HSE predicts that the arsenic vacancy (V_As) close to the interface of gallium-terminated GaAs(001) with Al2O3 (depth 1.7 Å in GaAs from interface 1, upper cation-terminated GaAs(001)/Al2O3 interface) (remark: one site in one model; a metastable level; the defect moves or rebonds away from this site; includes a wider rearrangement of the stack; a lower state of another sort isn't counted; this method missed its lab check) has a defect transition level (+1/0) above EV of GaAs of 0.91 eV.